Simulation summary

crystal  space group  theory  remark  atomic volume [Å3/atom]
SnGeMo₂O₈  Imm2  PBEsol  not the ground state  11.1